First-principles data

compound	symmetry	expt.	functional	result
Pt$_4$Pd$_3$Fe	#139	-	DFT (r2SCAN)	optical dielectric constant (real part, 633 nm) -18; ε″(633 nm) 25
CaScPd2	P4/mmm	-	DFT (r2SCAN)	average volume of calcium atoms by Bader partitioning 13.8 Å3; average volume of scandium atoms by Bader partitioning 10.8 Å3; average volume of palladium atoms by Bader partitioning 27.1 Å3
BiBO3	P2/c	-	DFT (r2SCAN)	calculated lowest direct energy gap with spin–orbit effects 2.66 eV
V$_2$MgO$_4$	#1	V2MgO4 (magnesiocoulsonite, spinel, Fd-3m): density = 4.31 g/cm³ (natural mineral)	r2SCAN+U	energy above hull (E$_{hull}$) 56 meV per atom; ρ 4.24 g/cm^3
NdPt2	Fd-3m	-	DFT (r2SCAN)	interband ε$_2$ at 3 eV 15; interband ε$_2$ at 5 eV 8.1
V$_3$Zn$_2$O$_8$	#186	-	hybrid DFT (HSE06)	calculated smallest valence-to-conduction band separation at the same k-point 2.41 eV
Bi$_4$Au$_4$Ca	#87	-	r2SCAN+rVV10	stiffness coefficient c$_{11}$ 69.1 GPa; stiffness coefficient c$_{12}$ 35.7 GPa; stiffness coefficient c$_{13}$ 52.1 GPa; stiffness coefficient c$_{33}$ 97.8 GPa; stiffness coefficient c$_{44}$ 4.8 GPa; stiffness coefficient c$_{66}$ 14.6 GPa
Zn$_4$AuNi$_5$	#123	-	DFT (r2SCAN)	volume per atom 12.0 Å³/atom